| Crystal | Symmetry | Case | Method | Remark | Result |
|---|---|---|---|---|---|
| Sr2IrO4 | I41/acd | (101) surface, ending in O over SrO and Ir | DFT (r2SCAN) | - | surface energy 1.17 J/m² |
| trigonal NiIrF$_6$ (0001) | #163 | terminated by Ni over 3 F and, on the other side, terminated by 3 F over Ir | DFT (r2SCAN) | - | mean surface energy 0.80 J/m²; mean tensile surface stress averaged over directions -2.4 N/m |
| GeSb4S7 | P21/m | interstitial Sb | r2SCAN+rVV10 with HSE06 band edges | further charges may be stable | unpaired electrons (charge +3) 0.00; unpaired electrons (charge -1) 0.00; unpaired electrons (charge -2) 1 |
| CaAl4O7 | C2/c | Si on Al's site, site 8f at 0.16 0.09 0.8 | DD-RSH-CAM | - | transition level above valence band (+1/-1) 7.61 eV; transition level below conduction band (+1/-1) 0.68 eV |
| monoclinic Cs(NH$_3$)OH (011) | #14 | terminated by H (out of NH$_2$O) over NHO (out of NH$_2$O) and CsH, from the bulk band edges | hybrid DFT (HSE06) | - | ionization energy 5.51 eV |
| alpha-quartz silicon(IV) oxide | #154 | hydrogen interstitial adjacent to a sulfur-for-oxygen substitution (H$_\text{i}$–S$_\text{O}$) | DFT (r2SCAN) | the host may rearrange around S_O–H_i(+2) | transition level above valence band (+2/+1) -0.62 eV |
| monoclinic Rb$_2$TbScTe$_4$ | #10 | scandium-on-terbium antisite defect (Sc$_\text{Tb}$), in the growth regime where the defect forms most readily | r2SCAN+rVV10 with HSE06 band edges | - | formation energy with Fermi level at valence band top (charge 0) -0.08 eV |
| K2SnSe3 | P-1 | (001) surface, ending in Se over K, from the bulk band edges | hybrid DFT (HSE06) | - | electron affinity 2.76 eV |
| In2GaF5 | C2/c | interstitial H, in the growth that favours it most | r2SCAN+rVV10 with HSE06 band edges | - | formation energy with Fermi level in mid gap 1.47 eV |
| beta-trilithium tantalate | #15 | chlorine-for-oxygen substitution (Cl$_\text{O}$), frac. coords [0.06, 0.14, 0.62], Wyckoff symbol 8f | r2SCAN with HSE06 band edges | further charges may be stable | zero phonon line (hole capture at charge 0) 4.49 eV; relaxation energy (hole capture at charge 0) 1.36 eV; mean phonon energy (hole capture at charge 0) 67 meV; lower bound on the Huang Rhys factor (hole capture at charge 0) 20.2; classical barrier to nonradiative capture (hole capture at charge 0) 1.80 eV; emission peak if radiative (hole capture at charge 0) 3.13 eV |
| Hf4BN3 | Pm-3m | (210) surface, ending in Hf2N2 over Hf2BN | DFT (r2SCAN) | - | work function 2.55 eV |
| monoclinic lanthanum diarsenide (LaAs$_2$) | #9 | electron self-trapping | DFT (r2SCAN) | no self-trapped carrier was found | trapping energy 0.00 eV |
| HgSeTe (38.1% Te) | #154 | statistically disordered mixed crystal | hybrid DFT (HSE06) | - | calculated band gap 1.21 eV |
| rhombohedral Zn$_5$Se$_4$S | #160 | - | r2SCAN with HSE06 band edges | - | p type limit above valence band -0.50 eV; n type limit below conduction band -0.10 eV |
| AgCuZnGeTe4 | I-4 | (001) surface, ending in AgCu over 2 Te | r2SCAN+rVV10 | - | work function 4.67 eV |
| tetragonal InGaAs$_2$ | #115 | diffusion of the N$_\text{As}$-V$_\text{As}$ complex, ordered zinc-blende, 1+ charge state | hybrid DFT (HSE06) | - | migration barrier (along [1 0 0]) 2.64 eV; top of the highest hop in which the guest moves 2.64 eV |
| 4H-carborundum | #186 | oxygen interstitial adjacent to a vacancy on the silicon sublattice (O$_\text{i}$–V$_\text{Si}$) | DFT (r2SCAN) | v_Si–O_i can rearrange into a lower defect; v_Si can rearrange into a lower defect | binding energy (positive if they attract) (v_Si(0) + O_i(+1) → v_Si–O_i(+1)) 3.37 eV; binding energy (positive if they attract) (v_Si(-1) + O_i(0) → v_Si–O_i(-1)) 2.41 eV |
| zinc-blende ZnO | - | chromium-for-zinc substitution (Cr$_\text{Zn}$) | hybrid DFT (HSE06) | further charges may be stable | transition level above valence band (+2/+1) 1.40 eV; transition level below conduction band (+2/+1) 1.00 eV |
| rhombohedral CaMn(CO$_3$)$_2$ (0001) | #148 | terminated by a half-occupied layer of Mn over CO$_3$ | r2SCAN+U | - | filled surface states above valence top 0.29 eV; empty surface states below conduction bottom 1.04 eV; tensile surface stress averaged over directions -1.3 N/m |
| β-Ga2O3 | C2/m | Be on Ga's site next to Be on Ga's site | DFT (r2SCAN) | the host may rearrange around Be_Ga–Be_Ga(+2); the host may rearrange around Be_Ga–Be_Ga(+1) | transition level above valence band (+2/+1) -0.36 eV |
| monoclinic KZr(HPO$_4$)(PO$_4$) | #13 | native hydrogen interstitial (H$_\text{i}$), in the growth regime where the defect forms most readily | r2SCAN with HSE06 band edges | - | formation energy with Fermi level in mid gap 0.67 eV |
| BaGd2O4 | Pnma | (100) surface, ending in half a plane of Ba over O, from the bulk band edges | hybrid DFT (HSE06) | - | ionization energy 4.02 eV |
| orthorhombic Mg$_4$Te$_3$S | #31 | hydrogen interstitial (H$_\text{i}$) | DD-RSH-CAM | - | transition level above valence band (+1/-1) 1.86 eV; transition level below conduction band (+1/-1) 2.17 eV |
| Sr2YOsO6 | P21/c | (010) surface, ending in O over O and Sr | DFT (r2SCAN) | - | moment within spheres of topmost atoms (Os) 1.15 μB |